First-principles data

Compound; Space group; Method; Result
C4H4Cl2HgN2; C2/c; r2SCAN+D3(BJ); conduction-band effective mass 2.78 m_0
UAg2Ge2; I4/mmm; HSE06; calculated bandgap 0.0 eV